PET-OMAD-S+D3(BJ) (machine-learned potential) run on C40H60N2O6 (space group P-1) (remark: doubtful: the cell isn't fully relaxed; without LO-TO splitting) finished: highest-frequency Γ mode without LO–TO splitting = 3134 cm-1
WC run on AgPb2As3 (space group Cc), in the unit cell of AgGe2As3 finished: calculated energy band gap = 0.0 eV